Calculated properties

[ωB97X-D3(BJ)] gaseous Fe(chd)(CO)3⁻, doublet, rearranged, anion of: tricarbonyl(1,3-cyclohexadiene)iron: Hirshfeld charge on the Fe atom = -0.06 e, Hirshfeld spin population on the Fe atom = 0.99
[ωB97X-D3(BJ)] gaseous Fe(C2Me2)(CO)4⁻, doublet, in loosely held pieces, anion of: (2-butyne)tetracarbonyliron: Hirshfeld charge on the Fe atom = -0.15 e, Hirshfeld spin population on the Fe atom = 0.82